Compound & Space group & Method & Result \\
\hline
Ba3O2S & P-3m1 & DFT-r2SCAN & effective mass of electrons in the (001) plane 0.49 m₀; conduction-band effective mass along c 0.53 m₀ \\
C6H17GeN3S3 & P-1 & r2SCAN+rVV10 & me* at 18° from b 2.7 m₀; electron mass in a direction 24° away from the perpendicular to the b–c plane 4.5 m₀; me* at 20° from [101] 8.8 m₀ \\
Hg₂AsBr & #51 & r2SCAN+rVV10 & electron m* (∥ b) 0.050 m₀; effective electron mass in the a direction 0.27 m₀; conduction-band effective mass along c 0.27 m₀ \\
Ac3MnGa2O9 & C2/m & r2SCAN+U & electron m* (∥ b) 0.60 m₀; electron effective mass in a direction tilted 13 degrees from the perpendicular to the ab plane 0.78 m₀; conduction-band effective mass at 13° from the a axis 1.3 m₀ \\
C₁₀H₁₂O₈ & #2 & r2SCAN+rVV10 & effective electron mass in the a direction 3.4 m₀; me* at 12° from [011] 15 m₀ \\
Rb₂TlScBr₆ & #148 & r2SCAN+rVV10 & effective mass of electrons in the (001) plane 2.0 m₀; conduction-band effective mass along c 3.4 m₀ \\
BiSnTaO₆ & #163 & DFT-r2SCAN & effective mass of electrons in the (001) plane 0.39 m₀; conduction-band effective mass along c 0.93 m₀ \\
Ag₂CuPSe₄ & #82 & DFT-r2SCAN & effective mass of electrons in the (001) plane 0.12 m₀; conduction-band effective mass along c 0.11 m₀ \\
Fr₂Cd₂Te₂S & #12 & r2SCAN+rVV10 & electron m* (∥ b) 0.19 m₀; conduction-band effective mass at 9° from the a axis 0.22 m₀; electron effective mass in a direction tilted 9 degrees from the perpendicular to the ab plane 0.30 m₀ \\
C₁₂H₁₉N₃O₅ & #5 & r2SCAN+rVV10 & conduction-band effective mass at 4° from the a axis 23 m₀; electron m* (∥ b) 41 m₀ \\
KV₂SbO₈ & #12 & DFT-r2SCAN & electron m* (∥ b) 1.0 m₀; effective electron mass in the a direction 7.6 m₀ \\
YVO₂(SeO₃)₂ & #39 & DFT-r2SCAN & electron m* (∥ b) 0.96 m₀ \\
BiTeSe & #12 & r2SCAN+rVV10 & conduction-band effective mass at 6° from the a axis 0.096 m₀; electron m* (∥ b) 0.49 m₀; electron effective mass in a direction tilted 6 degrees from the perpendicular to the ab plane 0.61 m₀ \\
Ce₂PuO₄Se & #123 & r2SCAN+U & effective mass of electrons in the (001) plane 17 m₀; conduction-band effective mass along c 11 m₀ \\
TlCuCoCl₆ & #1 & r2SCAN+U+rVV10 & me* at 10° from [011̄] 4.5 m₀; me* at 11° from [11̄1̄] 8.1 m₀; conduction-band effective mass at 6° from the a axis 12 m₀ \\
NaPHSe₃ & #12 & DFT-r2SCAN & electron m* (∥ b) 0.29 m₀; conduction-band effective mass at 3° from the a axis 0.34 m₀; electron effective mass in a direction tilted 3 degrees from the perpendicular to the ab plane 1.5 m₀ \\
SrBeNpN₃ & #11 & DFT-r2SCAN & me* at 9° from [101] 1.2 m₀; electron m* (∥ b) 1.9 m₀; me* at 11° from [101̄] 4.2 m₀ \\
Rb3Hg2ZnF9 & P-3m1 & DFT-r2SCAN & effective mass of electrons in the (001) plane 0.42 m₀; conduction-band effective mass along c 0.46 m₀ \\
WOBr₄ (tungsten tetrabromide oxide) & #87 & r2SCAN+rVV10 & effective mass of electrons in the (001) plane 0.86 m₀; conduction-band effective mass along c 5.0 m₀ \\
MgGaVO₄ & #91 & r2SCAN+U & effective mass of electrons in the (001) plane 3.4 m₀; conduction-band effective mass along c 12 m₀ \\
Tl3Sr2BiO8 & R3m & DFT-r2SCAN & effective mass of electrons in the (001) plane 0.72 m₀; conduction-band effective mass along c 0.73 m₀ \\
Y₆FeSi₂S₁₄ & #143 & DFT-r2SCAN & effective mass of electrons in the (001) plane 28 m₀ \\
Li₂ClF & #129 & DFT-r2SCAN & effective mass of electrons in the (001) plane 0.59 m₀; conduction-band effective mass along c 0.68 m₀ \\
CdAl2Te3Se & P1 & r2SCAN+rVV10 & me* at 5° from [110] 0.18 m₀; me* at 6° from [11̄0] 0.23 m₀; electron effective mass in a direction tilted 3 degrees from the perpendicular to the ab plane 0.46 m₀ \\
Al₃H₇S & #156 & r2SCAN+rVV10 & effective mass of electrons in the (001) plane 0.86 m₀; conduction-band effective mass along c 25 m₀ \\
CsTlSnCl6 & P312 & r2SCAN+rVV10 & effective mass of electrons in the (001) plane 3.0 m₀; conduction-band effective mass along c 2.0 m₀ \\
BaNiF₅ & #19 & r2SCAN+U & conduction-band effective mass along c 16 m₀; electron m* (∥ b) 32 m₀ \\
RbK₂PuO₅ & #71 & DFT-r2SCAN & effective electron mass in the a direction 2.1 m₀; electron m* (∥ b) 20 m₀ \\
CrTi(PO₄)₂ & #1 & r2SCAN+U & effective electron mass in the a direction 42 m₀ \\
K₃AcU₂Te₆ & #12 & r2SCAN+rVV10 & electron m* (∥ b) 0.37 m₀; conduction-band effective mass at 3° from the a axis 0.39 m₀; electron effective mass in a direction tilted 3 degrees from the perpendicular to the ab plane 0.66 m₀ \\
Ag3GeF7 & Cm & DFT-r2SCAN & me* at 15° from [101] 0.64 m₀; me* perpendicular to that axis 0.57 m₀ \\
Rb₃KTl₂Br₆ & #12 & r2SCAN+rVV10 & conduction-band effective mass at 3° from the a axis 0.49 m₀; electron m* (∥ b) 0.50 m₀; electron effective mass in a direction tilted 3 degrees from the perpendicular to the ab plane 0.94 m₀ \\